1. Cl(ads) on the Si-terminated (10-12) face of NbSi2, 1.0 Cl atoms/nm², most stable site: rev-vdW-DF2 (remark: a host atom moved far off its site) height h of Cl above the top atoms of the bare surface 0.57 angstrom, closest chlorine–niobium contact distance 2.51 angstrom, closest chlorine–silicon contact distance 2.66 angstrom, q_Bader(Cl) -0.63 e
2. tungsten carbide [P-6m2], WC-type structure, under a constant hydrostatic tension of 2 GPa, in tension along [0001], other stresses relaxed, stress and strain counted from the hydrostatic state: r2SCAN meta-GGA transverse strain along [2-1-10] at 1% tensile strain -0.2 %, transverse strain along [2-1-10] at 2.5% tensile strain -0.4 %, transverse strain along [2-1-10] at 5% tensile strain -0.8 %, transverse strain along [2-1-10] at 7.5% tensile strain -1.1 %, transverse strain along [2-1-10] at 10% tensile strain -1.5 %
3. Ga vacancy containing extra H near the interface of amorphous HfO2 on amorphous InGaZnO4, 1.0 Å into the amorphous InGaZnO4 from interface 1: HSE06 hybrid DFT (remark: one site in one model; a metastable level; the defect moves or rebonds away from this site; includes a wider rearrangement of the stack; this method missed its lab check) ε(-1/-2) − E_VBM, a-InGaZnO4 1.12 eV
4. wurtzite gallium nitride [P6_3mc], Ca-for-Ga substitution adjacent to a F-for-N substitution, charge 0, spin 1/2, about C1 symmetry, nucleus: N with 4 Ga at 1.93 to 1.96 Å, 1.96 Å from the atom with the most spin, the lower in isotropic coupling's size of 2 such: r2SCAN on HSE06 geometries (remark: this charge is never the stable one) ¹⁴N quadrupole coupling constant e²qQ/h 0.15 MHz, N↑ − N↓ in the atom's Voronoi cell 0.087 electrons
5. gaseous HfCl2(NH2), name: amidodichlorohafnium: G0W0@ωB97X-D3(BJ)//ωB97X-D3(BJ) (remark: not checked against measurements) ionization energy of occupied level 7, counted from the highest, degenerate levels grouped 14.2 eV, ionization energy of occupied level 8, counted from the highest, degenerate levels grouped 16.9 eV, ionization energy of occupied level 9, counted from the highest, degenerate levels grouped 24.5 eV, ionization energy of occupied level 10, counted from the highest, degenerate levels grouped 26.5 eV
6. α-cristobalite SiO2(101) with a surface Si-CH3 density of 4.9 nm⁻², etch step (*O)3Si(CH3) + HCl(g) → (*O)2SiCl(CH3) + *OH (HCl breaking the Si-O back bond), 1.63 nm² cell: r2SCAN+rVV10 (remark: charges from the smooth valence density) atoms-in-molecules charge on the reacting oxygen atom in the transition structure -1.49 e, atoms-in-molecules charge on the reacting silicon atom in the transition structure 3.03 e, atoms-in-molecules charge on the reacting chlorine atom in the transition structure -0.77 e, atoms-in-molecules charge on the reacting hydrogen atom in the transition structure 0.67 e
7. rock-salt CaO supercell with 4 of its 16 Ca atoms replaced by Mg, one quasi-random cell, stress-free, space group Cm, pseudocubic axes a ≤ b ≤ c: DFT-LDA (remark: not checked against measurements; includes local shifts around the defects) average polar displacement of Ca along a 0.001 angstrom, average polar shift of Ca in the b direction 0.001 angstrom, mean polar displacement Δ_Ca along c 0.008 angstrom, ionic dipole moment per unit volume from formal charges 1.8 μC/cm2
8. amorphous In-Ga-Zn oxide (In:Ga:Zn = 3:1:1), O atom (bonded to 3 In and 1 Zn; 2.61 Å from the defect) at an O vacancy holding one H (charge -1; as H on metal; the missing O was bonded to 4 In; nearest metals In at 2.2 Å, In at 2.3 Å, In at 2.5 Å, In at 2.6 Å and Ga at 3.5 Å): HSE06 on r2SCAN geometries (remark: such values missed their lab check; a learned potential made the glass; it may ionize in a larger cell; metals trap two of the electrons, and in HSE06 such forms are almost never as stable as charge +1) electric quadrupole coupling constant C_Q of the O-17 nucleus 2.72 MHz